DFT results

Crystal & Symmetry & Functional & Result \\
\hline
BaFeN2 & C2/c & r2SCAN & average vibrational frequency of the barium atoms 84 cm^-1; average vibrational frequency of the iron atoms 284 cm^-1; average vibrational frequency of the nitrogen atoms 420 cm^-1 \\
Cd$_{2}$OS & Cmc2$_{1}$, No. 36 & r2SCAN & average vibrational frequency of the cadmium atoms 107 cm^-1; average vibrational frequency of the oxygen atoms 380 cm^-1; average vibrational frequency of the sulfur atoms 218 cm^-1 \\